We ran MVS on a (101)-oriented surface of VNi (space group P4/nmm) (10.3 Å film) and found that its N(E) within ~0.2 eV of E<sub>F</sub> is 1.020 states/eV per atom.

When a (11-20)-oriented surface of W<sub>2</sub>C (space group P-31m) (10.4 Å film) is calculated with PBEsol, the surface energy σ is 3.7 J/m².

We ran r2SCAN on As substituting for Se in Zn2OSe (space group I-42d) (1 in 8) and found that its ΔE<sub>sub</sub> is 2.2 eV.

When a neutral carbon interstitial in MnPt<sub>14</sub>Pd (space group P4/mmm) (32-atom cell) is calculated with r2SCAN, the N(E) within ~0.4 eV of E<sub>F</sub> is 1.141 states/eV per atom, the spin polarisation near the Fermi level is 2.43 %, the net spin magnetization integrated over the cell is 10.55 μ_B and the maximum spin magnetic moment on a single atom is 4.158 μ_B.

When Fe<sub>5</sub>Al<sub>4</sub>Si (space group P4/mmm) is calculated with PBEsol, the magnetic moment per atom is 0.2 μ_B/atom.

We ran PBEsol on Ta<sub>6</sub>Cr<sub>5</sub>Mn (space group Immm) and found that its lowest ω<sub>opt</sub>(Γ) (< 0 if imaginary) is 109.8 cm-1.

When nitrogen-site carbon in Sc<sub>3</sub>GeN<sub>2</sub> (space group P6<sub>3</sub>/mmc) (1 in 12) is calculated with r2SCAN+D3(BJ)-ATM (remark: doubtful: it includes the strain energy of another functional's geometry), the ΔE<sub>sub</sub> is 2.7 eV.

When a (001)-cut slab of Sc<sub>3</sub>Zr<sub>2</sub>Co<sub>2</sub> (about 15 Å thick (on the ordered crystal's own axes), with Y for the outermost Sc) is calculated with LDA+SOC, the N(E) within ~0.2 eV of E<sub>F</sub> is 1.284 states/eV per atom.

When a (010)-oriented surface of Sn<sub>6</sub>AsTe<sub>3</sub>S<sub>2</sub> (space group C2/m) (12.7 Å film) is calculated with r2SCAN+SOC, the vacuum work function is 4.6 eV.

We ran HSE06 on a (001)-oriented surface of Ta<sub>2</sub>Ru (space group I4/mmm) (4.8 Å film) and found that its vacuum work function is 3.7 eV.

We ran PBEsol on a (001)-oriented surface of BaTiO<sub>3</sub> (space group P2<sub>1</sub>/m) (6.3 Å film) and found that its E<sub>vac</sub> − E<sub>VBM</sub> is 5.3 eV.

When InPd<sub>4</sub>Sb<sub>3</sub> (space group Imm2) is calculated with r2SCAN, the calculated bandgap energy is 0.0 eV.

When nitrogen-site fluorine in MoN (space group P6<sub>3</sub>/mmc) (1 in 16) is calculated with r2SCAN, the N(E) within ~0.4 eV of E<sub>F</sub> is 0.438 states/eV per atom.

When a (11-20)-oriented surface of Ti<sub>2</sub>InS (space group R3m) (5.0 Å film) is calculated with PBEsol, the N(E) within ~0.2 eV of E<sub>F</sub> is 0.626 states/eV per atom.

When a neutral Ti vacancy defect in BaTiN₂ (barium titanium nitride) (space group P4/nmm) (32 atoms per supercell, pure elements as reference) is calculated with mBEEF (remark: doubtful: it includes the strain energy of another functional's geometry), the formation energy is 10.0 eV.

We ran SevenNet-0+D3(BJ) (machine-learned potential) on a neutral indium-site vacancy (site 7 of 7) in In<sub>7</sub>PAs<sub>4</sub>Sb<sub>2</sub> (space group R3m) (42-atom cell, from the pure elements) and found that its formation energy is 2.4 eV.

When a (11-20)-oriented surface of Ge<sub>9</sub>C (space group R3m) (7.8 Å film) is calculated with LDA (remark: doubtful: it includes the strain energy of another functional's geometry), the surface energy σ is 1.0 J/m².

When a neutral W vacancy (site 2 of 3) in HfW3N2 (space group P4mm) (24-atom cell) is calculated with optPBE-vdW, the N(E) within ~0.4 eV of E<sub>F</sub> is 0.449 states/eV per atom.

When a neutral Cu vacancy in Ba2ThCu2Se5 (space group C2/m) (30-atom cell, from the pure elements) is calculated with r2SCAN, the formation energy is 0.7 eV.

We ran LDA on a (100)-oriented surface of Pt<sub>4</sub>CuSn (space group C2/m) (8.8 Å film) and found that its N(E) within ~0.2 eV of E<sub>F</sub> is 0.730 states/eV per atom.

We ran r2SCAN+D3(BJ) on a sheet of VSn2S6 (space group R-3) (1 layer) (remark: doubtful) and found that its vacuum work function is 6.3 eV.

When a (100)-oriented surface of ordered Rb<sub>0.5</sub>Li<sub>0.5</sub>Cl (space group Cmcm) (4.1 Å film) is calculated with HSEsol, the calculated E<sub>g</sub>^dir is 5.966 eV.

We ran EAM (force field) on a (110)-oriented surface of Ta<sub>4</sub>Mo<sub>5</sub> (space group I4/mmm) (13.6 Å film) and found that its surface energy σ is 2.2 J/m².

When the (11-20) surface of SrSnTeO6 (space group P312) (10.7 Å film) is calculated with HSE06, the calculated bandgap energy is 3.5 eV.